At the r2SCAN+rVV10 level, the reaction O-SiH2Me* + O3 → O-SiH2(OOOMe)* (oxidant's insertion; following O-H* + SiH3Me → O-SiH2Me* + H2; the grafted Si is bonded to one O of the surface) on hydroxylated (101) surface of α-cristobalite SiO2, 4.9 OH nm⁻², all single silanols (periodic surface cell, 1.63 nm²) shows a TS distance between the Si and O atoms that become bonded of 1.80 Å, a TS distance between the C and O atoms that become bonded of 3.09 Å, a TS bond length of the Si–C bond that is cleaved of 2.10 Å and a lower bound on the imaginary frequency of the transition state of 214 cm⁻¹.